## HfMoNiTi [F-43m], (110) face, 4.4 Å thick
MACE-MPA-0 (machine-learned potential) results
surface energy per unit area: 1.8 J m-2

## AlCV2 MAX phase [P6_3/mmc], Ta_V defect, 1/16 substitution
HSE06 results
substitution energy: 0.3 eV

## HfZr2TiN2 [Amm2], (010) surface, 7.6 Å film
PBEsol results
work function: 3.4 eV

## dolomite-type B2BaO6Sn
HSE06 results
computed width of the largest electronic gap close to EF: 5.711 eV
computed gap between the highest occupied and lowest unoccupied levels: 5.711 eV

## NiO4Ta [I4_1md]
PBEsol+U results
total magnetic moment per atom: 0.2 Bohr magnetons per atom

## NaPSe3 [P-1]
HSE06 results
volume: 27 Å^3/atom

## Hf3SSe9Zr2 [P3m1], Va_Se⁰ defect (site 7 of 9), 45-site supercell
r2SCAN+D3(BJ) results
remark: doubtful
total spin moment ms of the cell: 0.009 μ_B
maximum atom-resolved spin moment: 0.017 μ_B

## FeMn5Ni4 [P4/m]
r2SCAN results
computed energy gap: 0.0 eV

## Sc6ZnBi2 [P-62m], (10-10) surface, 20.2 Å film
PBEsol results
electronic density of states near the Fermi level (within about 0.2 eV): 1.617 states/eV per atom

## HfO4Ti3Zr4 [P3m1]
PBEsol+U results
electronic density of states near the Fermi level (within about 0.4 eV): 0.383 states/eV per atom

## Mg3Y3Ir2Au [P-62m], (10-10) surface, 12.7 Å film
HSE06 results
remark: doubtful: it includes the strain energy of another functional's geometry
surface energy per unit area: 1.2 J m-2

## CdInSbSe [R3m], Al_Cd defect, 1/7 substitution
r2SCAN results
lattice parameter a: 4.499 Å
c-axis lattice parameter: 21.95 Å
average bond length at the dopant site (4 nearest neighbors): 2.536 Å
change in cell volume per atom: -0.328 %

## OSZn2 [I-42d], (110) face, 8.7 Å thick
HSE12 results
remark: doubtful: it includes the strain energy of another functional's geometry
surface energy per unit area: 0.6 J m-2

## Al2As8BiIn8Sb [Pm]
PBEsol+D3 results
remark: doubtful: it includes the strain energy of another functional's geometry
formation energy: -0.2 eV/atom

## Ti2NbSn [P42/mmc], Hf substituting for Nb, 1 in 8
HSE06 results
substitution energy: 0.1 eV

## Y2RhGa3 [P63/mmc]
PBEsol results
remark: without LO-TO splitting
ω_max(Γ): 253 cm⁻¹

## LaScSe4Tl2 [P2/m], Va_Se⁰ defect (next to 1 La, 2 Sc and 3 Tl), 32-site supercell
r2SCAN results
average outward displacement of the defect's nearest neighbors: -0.081 Å
largest host-atom relaxation distance: 0.427 Å

## Mo3ReS4Se4 [Imm2], neutral Re interstitial, 24-atom cell
r2SCAN results
remark: doubtful: the cells may differ in a second way, such as a distortion that only some of them made, so their differences needn't come from the stated change
electronic density of states near the Fermi level (within about 0.4 eV): 0.174 states/eV per atom

## Pt4Rh [R-3m]
PBEsol results
bulk modulus: 290 GPa

## AlCuIrNi, (110) thin film, ≈8 Å thick, Al → Co substitution at the outermost Al sites
HSE06 results
computed energy gap: 0.0 eV

## As2Se3 [P-3m1], 2D sheet, 2-layer
HISS results
E_vac − E_CBM: 4.4 eV

## Sb2S2Te [R-3m], sheet, 2 layers
PBEsol+D3 results
E_vac − E_VBM: 5.5 eV

## CaGe2Pd4 [P4_2/mnm]
PET-OMat-S (machine-learned potential) results
remark: without LO-TO splitting
ω_max(Γ): 219 cm⁻¹

## CSi3 [Cmcm], Va_Si⁰ defect (next to 2 C), 32-atom supercell, C-rich conditions
r2SCAN results
E_f: 3.7 eV